First-principles data

LuRh2(100) (Fd-3m)/LiCl(100) (Fm-3m) by r²SCAN+rVV10 (remark: this method failed a lab check: work of separation) => work of separation W_sep 0.645 J/m2
R-3m RbHoO2(10-14) on C2/c LaNbO4(22-1) by r²SCAN+rVV10 => work of separation W_sep 1.22 J/m2, shortest nearest-neighbour distance across the interface 2.32 Å, interface dipole (ID) -2.41 eV
Co(0001) on TiN(110) (rock salt structure) by r²SCAN+rVV10 => work of separation W_sep 3.31 J/m2, adhesion work (no more than twice the surface energy of the metal) 3.31 J/m2, Young's contact angle 72.5 degrees, equilibrium interfacial distance d0 1.93 Å
SnO2(100) (P42/mnm)/Ga2O3(10-11) (R-3c) by r²SCAN+rVV10 => work of separation W_sep 1.64 J/m2, shortest nearest-neighbour distance across the interface 1.88 Å, interface dipole (ID) 0.301 eV
Co(110) (Fm-3m)/HfO2(10-1) (P21/c) by r²SCAN+rVV10 (remark: this method failed a lab check: work of separation) => work of separation W_sep 2.10 J/m2
P4/mmm TiAl(001) on Pm-3m BaSnO3(100), fit 3 by r²SCAN+rVV10 (remark: this method failed a lab check: work of separation) => work of separation W_sep 4.37 J/m2
NaCl(100) (Fm-3m)/ZnAl2Te4(100) (I-4) by r²SCAN+rVV10 => work of separation W_sep 0.110 J/m2, shortest nearest-neighbour distance across the interface 3.35 Å, interface dipole (ID) 0.0179 eV
LaGa2(0001) (P6/mmm)/C(100) (Fd-3m), fit 4 by r²SCAN+rVV10 (remark: this method failed a lab check: work of separation) => work of separation W_sep 3.26 J/m2
Pt(111) (Fm-3m)/NiSi2(111) (Fm-3m) by r²SCAN+rVV10 => work of separation W_sep 4.07 J/m2, shortest nearest-neighbour distance across the interface 2.24 Å, contact potential difference 1.19 eV
GeSb2Te4(0001) (R-3m)/SrO(100) (Fm-3m) by r²SCAN+rVV10 => work of separation W_sep 0.343 J/m2, shortest nearest-neighbour distance across the interface 3.50 Å, interface dipole (ID) 0.654 eV
PbF2(110) (Fm-3m)/KSmS2(10-14) (R-3m), fit 2 by r²SCAN+rVV10 => work of separation W_sep 0.759 J/m2, shortest nearest-neighbour distance across the interface 2.31 Å, interface dipole (ID) -0.357 eV
InSb(100) (F-43m)/Mg2NF(001) (I41/amd) by r²SCAN+rVV10 => work of separation W_sep 0.634 J/m2, shortest nearest-neighbour distance across the interface 2.28 Å, interface dipole (ID) 1.40 eV
P63/m Ti3Se4(10-10) on F-43m BeS(110) by r²SCAN+rVV10 (remark: this method failed a lab check: work of separation) => work of separation W_sep 1.15 J/m2
P21/c Bi2O3(010) on C2/c Nb2O5(100) by r²SCAN+rVV10 => work of separation W_sep 0.675 J/m2, shortest nearest-neighbour distance across the interface 1.87 Å, interface dipole (ID) -2.13 eV
F-43m ZnSe(111)A on P63mc CdBr2(0001) [4H polytype] by r²SCAN+rVV10 => work of separation W_sep 0.280 J/m2, shortest nearest-neighbour distance across the interface 3.13 Å, interface dipole (ID) 0.465 eV
SrF2(111) (Fm-3m)/Ba2NF(0001) (R-3m) by r²SCAN+rVV10 => work of separation W_sep 0.725 J/m2, shortest nearest-neighbour distance across the interface 2.39 Å, interface dipole (ID) -0.137 eV
Mg(0001) (P63/mmc)/Y2C(0001) (R-3m) by r²SCAN+rVV10 => work of separation W_sep 1.70 J/m2, shortest nearest-neighbour distance across the interface 3.23 Å, contact potential difference -0.124 eV
KF(100) (Fm-3m)/BaO(100) (Fm-3m) by r²SCAN+rVV10 => work of separation W_sep 0.771 J/m2, shortest nearest-neighbour distance across the interface 2.75 Å, interface dipole (ID) -0.222 eV
CuInSe2(101) (I-42d)/CdS(10-10) (P63mc) by r²SCAN+rVV10 => work of separation W_sep 0.625 J/m2, shortest nearest-neighbour distance across the interface 2.56 Å, interface dipole (ID) 0.0681 eV
Fm-3m NaCl(100) on R-3m B6O(0001) by r²SCAN+rVV10 => work of separation W_sep 0.339 J/m2, shortest nearest-neighbour distance across the interface 1.93 Å, interface dipole (ID) -2.10 eV
CaF2(111) (Fm-3m)/MgAl2C2(0001) (P-3m1) by r²SCAN+rVV10 => work of separation W_sep 0.519 J/m2, shortest nearest-neighbour distance across the interface 1.86 Å, interface dipole (ID) -1.27 eV
SrF2(110) (Fm-3m)/SrY2O4(001) (Pnma), fit 2 by r²SCAN+rVV10 => work of separation W_sep 0.902 J/m2, shortest nearest-neighbour distance across the interface 2.28 Å, interface dipole (ID) -1.40 eV
AlSb(110) (F-43m)/CsF(100) (Fm-3m) by r²SCAN+rVV10 => work of separation W_sep 0.128 J/m2, shortest nearest-neighbour distance across the interface 3.97 Å, interface dipole (ID) 0.0671 eV
Li(100) (Im-3m)/LiCl(100) (Fm-3m) by r²SCAN+rVV10 (remark: this method failed a lab check: work of separation) => work of separation W_sep 0.187 J/m2
Ni3P(100) (I-4)/MgO(100) (Fm-3m), fit 2 by r²SCAN+rVV10 (remark: this method failed a lab check: work of separation) => work of separation W_sep 1.02 J/m2
Re(0001) in contact with Ta-terminated ε-TaN-type TaN(0001) by r²SCAN+rVV10 => work of separation W_sep 6.04 J/m2, adhesion work (no more than twice the surface energy of the metal) 6.04 J/m2, Young's contact angle 27.9 degrees, equilibrium interfacial distance d0 2.11 Å
Fm-3m RbI(110) on Immm CsS(101) by r²SCAN+rVV10 => work of separation W_sep 0.264 J/m2, shortest nearest-neighbour distance across the interface 3.35 Å, interface dipole (ID) 0.840 eV
KZnF3(100) (Pm-3m)/K2HgO2(001) (I4/mmm) by r²SCAN+rVV10 => work of separation W_sep 1.33 J/m2, shortest nearest-neighbour distance across the interface 2.10 Å, interface dipole (ID) 3.61 eV
Fm-3m BaF2(110) on P42/mnm TiO2(110) by r²SCAN+rVV10 => work of separation W_sep 0.550 J/m2, shortest nearest-neighbour distance across the interface 1.87 Å, interface dipole (ID) -1.58 eV
Cu3Al(100) (Pmmn)/BeO(10-10) (P63mc) by r²SCAN+rVV10 (remark: this method failed a lab check: work of separation) => work of separation W_sep 1.04 J/m2
Ag(100) (Fm-3m)/PbBrF(001) (P4/nmm) by r²SCAN+rVV10 (remark: this method failed a lab check: work of separation) => work of separation W_sep 0.444 J/m2
Fm-3m CaS(100) on Pnnm FeP2(101) by r²SCAN+rVV10 => work of separation W_sep 0.740 J/m2, shortest nearest-neighbour distance across the interface 2.51 Å, interface dipole (ID) -1.48 eV